DFT results

The etch step (*Ge)(*GeH)2Ge• + COF2(g) → (*Ge)(*GeH)2GeF + COF(g) (the dangling bond taking F from COF2) on Ge(110), with one H on each top Ge atom (1.36 nm² cell) was studied in HSE06-D3(BJ)//r2SCAN+rVV10 with a ωB97M-V cluster correction (remark: r2SCAN+rVV10 missed its lab check on barriers; semilocal DFT tends to lower or remove radicals' barriers), where its E(TS) − E(adsorbed reactants) equals 1.68 eV, its relative TS energy (separated reactants = 0) equals 1.52 eV, its backward activation energy E_a,b (adsorbed products as reference) equals 1.24 eV and its overall energy barrier (largest increase from any state to a subsequent one, including desorption) equals 1.68 eV.